With r2SCAN+rVV10, we obtain for a surface Ga atom (bonded to 5 O; 1.7 Å below the adsorbate-free surface's top heavy atom) beside reacted AlMe3 (split into C2H6Al (on Ga and O) and CH3 (on Ga)) on clean β-Ga$_{2}$O$_{3}$(010) slab (surface concentration Γ = 0.73 nm⁻²) (remark: the surface is metastable, as it has a lower form; other products may be lower) a shortest bond length Ga-O of 1.83 Å and a longest bond length Ga-O of 2.12 Å.